DFT results

1. Y2TiMnGa2B (space group Cm): DFT (LDA) density of states within about 0.4 eV of the Fermi level 0.908 states/eV per atom, spin polarisation near the Fermi level -15.44 %, largest spin moment on one atom 2.072 μB
2. Ag3GeS4 (space group I-42m), Cl substituting for S, 1 in 16: DFT-PBEsol density of states within about 0.4 eV of the Fermi level 0.463 states/eV per atom
3. ZrTi4Ir (space group C2/m), Hf substituting for Ti (13-fold site), 1 in 24: BEEF-vdW density of states within about 0.4 eV of the Fermi level 1.193 states/eV per atom
4. ZrTi2TaN4 (space group P2/m), Sb substituting for Ta, 1 in 4: r²SCAN+D3(BJ) density of states within about 0.4 eV of the Fermi level 0.383 states/eV per atom
5. Al4Zr2C5 (space group R-3m), Bi substituting for Zr, 1 in 6: DFT-PBEsol density of states within about 0.4 eV of the Fermi level 0.223 states/eV per atom
6. YMn2B2 (space group I4/mmm), C substituting for B, 1 in 10: DFT-PBEsol density of states within about 0.4 eV of the Fermi level 0.740 states/eV per atom, spin polarisation near the Fermi level 22.45 %, net spin moment of the cell 9.751 μB, largest spin moment on one atom 1.073 μB
7. MgAgSn (space group I4/mmm), neutral vacant Mg site, 30-atom cell: DFT (LDA) density of states within about 0.4 eV of the Fermi level 0.363 states/eV per atom
8. Ti3RuPd4 (space group P4/mmm), neutral O interstitial, 32-atom cell: DFT-PBEsol density of states within about 0.4 eV of the Fermi level 0.572 states/eV per atom
9. V8Pd (space group I4/mmm): DFT-PBEsol density of states within about 0.4 eV of the Fermi level 1.109 states/eV per atom
10. Mg2Zr4In9Pb (space group Cm), close pair: DFT-PBEsol density of states within about 0.4 eV of the Fermi level 0.489 states/eV per atom, interaction energy of the pair (negative for attraction) -0.035 eV
11. V2PdAuS4 (space group P-3m1), Mn substituting for V, 1 in 8: r²SCAN+rVV10 density of states within about 0.4 eV of the Fermi level 0.402 states/eV per atom
12. Ag2Al (space group Cm), neutral Ag vacancy (site 1 of 4), 36-atom cell: DFT (LDA) density of states within about 0.4 eV of the Fermi level 0.281 states/eV per atom